Calculated properties

- Ge2 Si1 [Fm-3m, no. 225]: DFT (PBEsol) density of states within about 0.2 eV of the Fermi level 0.495 states/eV per atom, mean Fermi velocity 11.88 10⁵ m/s, Drude plasma energy (mean over directions) 10.34 eV, resistivity times mean free path, ρλ (mean over directions) 5.883 10⁻¹⁶ Ω m², Drude plasma energy (in the basal plane) 10.33 eV, Drude plasma energy (along c) 10.34 eV